Simulation summary

## Sc2SbSe (R-3m)
AM05+U results
mean atomic volume: 22.0 Å^3/atom

## InCuAg2 (#139)
PET-OMat-S (machine-learned potential) results
remark: without LO-TO splitting
highest-frequency Γ mode without LO–TO splitting: 150 1/cm

## AgCuZnSiTe4 (I-4)
PBEsol results
ΔHf: -0.12 eV atom⁻¹

## tetragonal CHN (I4mm), at 6 GPa
HSE06+D3 results
volumetric change: -31.11 %

## InCuNi2 (#123)
PBEsol results
remark: without LO-TO splitting
highest-frequency Γ mode without LO–TO splitting: 250 1/cm

## ordered TiSi0.5Ge0.5 (#65)
SevenNet-l3i5 (machine-learned potential) results
remark: doubtful: it relaxed to a cell whose proportions differ from the given one's by over 8%
VRH shear modulus G: 14.67 GPa
Hill-averaged Young's modulus: 41.80 GPa
Poisson's ratio (Voigt–Reuss–Hill average): 0.425
longitudinal wave speed cL in a polycrystal: 4.575 km s⁻¹
transverse elastic wave velocity in the polycrystal: 1.652 km s⁻¹
θD from elastic constants: 225.7 K

## ZrNbBi (I4/mmm)
HSE06 results
remark: doubtful: the k-mesh, or the interpolation on it, may be too coarse
density of states N(E) averaged over approximately EF ± 0.2 eV: 0.376 states/eV per atom

## Ga2Ca5BaO2 (#139)
r2SCAN results
density of states N(E) averaged over approximately EF ± 0.4 eV: 0.425 states/eV per atom
highest zone-center phonon frequency of the computed cell: 346.2 1/cm

## Pb2VI6 (#12)
r2SCAN+rVV10 results
reciprocal of the direction-averaged inverse hole effective mass: 1.199 mₑ
maximum spin magnetic moment on a single atom: 2.810 μB

## ScIn2AlN4 (Amm2)
SCAN results
me*: 0.21 mₑ

## Bi3SbS4O4 (#38)
HSE06 results
ΔHf: -0.71 eV atom⁻¹

## BeHg3S4 (P-43m)
rSCAN results
me*: 0.11 mₑ

## Hf2LiN3 (#164)
PBEsol results
me*: 0.58 mₑ

## Sr2Ca2Cd2P2BiSb (#8)
AM05 results
remark: doubtful: it includes the strain energy of another functional's geometry
ΔHf: -0.84 eV atom⁻¹

## MgCa2NSb (#123)
SevenNet-0 (machine-learned potential) results
bulk modulus B: 69 GPa

## SnSe (#42), at a pressure of 2 GPa
rVV10 results
minimum optical phonon frequency ω_min at the Γ point (imaginary modes negative): 35.95 1/cm